Task: estimate the PBE+D3(BJ) result for S4TaW (No. 8).
Answer: average spacing between neighboring layers 5.918 angstrom

Task: estimate the GGA-PBE result for Pt6TaGeSi (P-6) (remark: doubtful: it includes the strain energy of another functional's geometry).
Answer: alloy formation enthalpy from the P-6 parent compounds Pt6Ge2Si and Pt6Ta2Si 38.70 meV/atom

Q: What does PBE+D3(BJ) give for a 2D form of massicot (OPb) (1 layer)?
A: The cleaving energy is 0.39 J/m^2.

Q: What does SevenNet-l3i5 (machine-learned potential) give for CoGeIrSi (No. 4)?
A: The lowest optical-branch frequency at the BZ center (negative for an imaginary mode) is 89.10 cm^-1.

Task: estimate the MACE-MPA-0 (machine-learned potential) result for ordered Ta0.25Nb0.75N (No. 42).
Answer: polycrystalline shear modulus in the Voigt-Reuss-Hill approximation 175.3 GPa, Hill Young's modulus E_H 460.0 GPa and Hill-averaged Poisson ratio 0.312

Task: estimate the GGA-PBEsol result for the (001) face of Fe2MnNi3 (No. 10) (6.1 Å film).
Answer: magnetic moment 1.71 Bohr magnetons per atom

Q: What does LDA give for the (001) face of fcc HNi (5.5 Å film) (remark: doubtful: it includes the strain energy of another functional's geometry)?
A: The surface formation energy is 1.76 J/m^2.

Task: estimate the PET-OMAD-S+D3(BJ) (machine-learned potential) result for WMo2Si6 (C222).
Answer: formation energy -0.63 eV/atom

Q: What does SevenNet-0+D3(BJ) (machine-learned potential) give for a neutral vacancy on the O sublattice (next to 1 Al) in Al2CdO6Sn (No. 164) (30-atom cell, from the pure elements)?
A: The formation energy E_f is 2.47 eV.

Q: What does GGA-PBEsol give for the (11-20) face of AlNb2 (No. 194) (4.6 Å film)?
A: The density of states N(E) averaged over approximately E_F ± 0.2 eV is 0.962 states/eV per atom.

Task: estimate the LDA result for Na2Li2TaNb3O12 (R3).
Answer: K_0 121 GPa

Task: estimate the optB88-vdW result for a 2D form of AlGaI2P2Zn (remark: doubtful).
Answer: ionization potential 5.44 eV

Q: What does r²SCAN give for MnS2Zn (No. 156) (remark: not the ground state)?
A: The lattice parameter a is 3.885 angstrom, the cell length c is 6.393 angstrom, the density is 3.664 g/cm³, the mean NN distance is 2.361 angstrom and the shortest interatomic distance is 2.334 angstrom.

Task: estimate the GGA-PBE result for the (010) face of ordered Sc0.5In0.5N (No. 12) (6.5 Å film).
Answer: mean NN distance 2.136 angstrom, extent of the slab's atomic coordinates along the surface normal 5.030 angstrom and shortest interatomic distance 2.039 angstrom

Task: estimate the PET-OMAD-S (machine-learned potential) result for a neutral vacancy on the La sublattice (8-fold site) in La5Sb3 (No. 193) (32-atom cell, Sb-rich).
Answer: formation energy E_f -0.35 eV

Q: What does PBE+D4 give for a Si-on-P substitution in InP (No. 119) (under -1.5% of biaxial strain in the (001) plane, 1 in 16) (remark: doubtful: it includes the strain energy of another functional's geometry)?
A: The substitution energy E_sub is 1.73 eV.